Calculated properties

## gas-phase ligand exchange Ir(Me-amd)(CO)2 + Si2H6 → IrH(CO)2 + CH3NC(CH3)N(CH3)SiH2SiH3, Me-amd: N,N'-dimethylacetamidinate
transition-state theory with Eckart tunneling on ωB97M-V//ωB97X-D3(BJ) results
remark: not checked against measurements
log10 of the per-collision reaction probability at 100 °C in the high-pressure limit: -15.1
log10 of the per-collision reaction probability at 200 °C in the high-pressure limit: -11.7
log10 of the per-collision reaction probability at 300 °C in the high-pressure limit: -10.5
log10 of the per-collision reaction probability at 400 °C in the high-pressure limit: -9.8

## gas-phase ligand exchange Ni(acac)2 + SiH(CH3)3 → NiH(acac) + Si(CH3)3(OC(CH3)(CHC(CH3)(O))), acac: acetylacetonate
transition-state theory with Eckart tunneling on ωB97M-V//ωB97X-D3(BJ) results
remark: not checked against measurements; a ground state's spin is unsure
log10 of the per-collision reaction probability at 100 °C in the high-pressure limit: -16.3
log10 of the per-collision reaction probability at 200 °C in the high-pressure limit: -14.3
log10 of the per-collision reaction probability at 300 °C in the high-pressure limit: -13.0
log10 of the per-collision reaction probability at 400 °C in the high-pressure limit: -12.1

## gas-phase abstraction Pt(CH3)3Cp + CH3 → Pt(CH2)(CH3)2Cp + CH4
transition-state theory with Eckart tunneling on ωB97M-V//ωB97X-D3(BJ) results
remark: not checked against measurements
log10 of the per-collision reaction probability at 100 °C in the high-pressure limit: -9.9
log10 of the per-collision reaction probability at 200 °C in the high-pressure limit: -8.9
log10 of the per-collision reaction probability at 300 °C in the high-pressure limit: -8.2
log10 of the per-collision reaction probability at 400 °C in the high-pressure limit: -7.6

## protonolysis reaction B(CH3)2(NH2)(g) + NH3(g) → B(CH3)(NH2)2(g) + CH4(g)
transition-state theory with Eckart tunneling on ωB97M-V//ωB97X-D3(BJ) results
remark: this method missed its lab check on rates
log10 of the per-collision reaction probability at 100 °C in the high-pressure limit: -27.4
log10 of the per-collision reaction probability at 200 °C in the high-pressure limit: -22.7
log10 of the per-collision reaction probability at 300 °C in the high-pressure limit: -19.5
log10 of the per-collision reaction probability at 400 °C in the high-pressure limit: -17.2

## gas-phase addition WOF4 + SiH3N(CH3)2 → W(N(CH3)2)(SiH3O)F4
transition-state theory with Eckart tunneling on ωB97M-V//ωB97X-D3(BJ) results
remark: not checked against measurements; may be far slower at low pressure
log10 of the per-collision reaction probability at 100 °C in the high-pressure limit: -9.4
log10 of the per-collision reaction probability at 200 °C in the high-pressure limit: -8.8
log10 of the per-collision reaction probability at 300 °C in the high-pressure limit: -8.4
log10 of the per-collision reaction probability at 400 °C in the high-pressure limit: -8.2

## the gas-phase ligand exchange ReF6 + Al(CH3)2Cl → ReClF5 + Al(CH3)2F
transition-state theory with Eckart tunneling on ωB97M-V//ωB97X-D3(BJ) results
remark: not checked against measurements; overstated, as the saddle lies below the reactants; strong spin-orbit coupling is left out
log10 of the per-collision reaction probability at 100 °C in the high-pressure limit: -6.4
log10 of the per-collision reaction probability at 200 °C in the high-pressure limit: -6.4
log10 of the per-collision reaction probability at 300 °C in the high-pressure limit: -6.3
log10 of the per-collision reaction probability at 400 °C in the high-pressure limit: -6.2